When a Ga atom (bonded to 4 O at 1.84 to 1.90 Å) in reduced-density amorphous InGaZnO₄ (ρ = 4.75 g cm⁻³) (quenched sample no. 2, free of defects) is calculated with r2SCAN meta-GGA (remark: such values missed their lab check; a learned potential made the glass), the ⁷¹Ga quadrupolar coupling constant C_Q is 15.0 MHz and the quadrupolar asymmetry parameter η_Q is 0.45.
We ran rev-vdW-DF2 on the band of the O-H stretch of hydrogen-bonded OH bonded to Si (the lower in wavenumber of 2 such; one mode per cell) at the reacting site after the step O-H* + SiH3(NiPr2) → O-SiH3* + HNiPr2 on amorphous SiO₂ with 4.1 OH/nm² (cell covering 1.5 square nanometres) (remark: such values missed their lab check in r2SCAN+rVV10; one small patch, and a learned potential made the glass; the product may have lower forms) and found that its harmonic vibrational wavenumber ν̃ is 3283 cm^-1.